Hf3Ta2Si3 (space group P63/mcm), (10-11) surface by DFT-r2SCAN => electron work function 3.72 eV
Ti2TaB6 (space group R-3m), (01-12) surface by DFT-r2SCAN => electron work function 4.42 eV
hR24-WB3, (10-11) surface by DFT-PBEsol => electron work function 5.99 eV
Rh5CuIn6 (space group Pmmn), (010) surface by r2SCAN+rVV10 => electron work function 4.69 eV